Computed values

When In3Al2P2Sb3 (space group Imm2) is calculated with DFT-PBE, the V/N is 29 Å^3/atom.